{"compound": "Lu2Mo4O15", "space_group": "P21/c", "method": "G₀W₀@r²SCAN", "theoretical direct–fundamental quasiparticle gap difference (G₀W₀, electron–hole interaction neglected) [eV]": 0.06}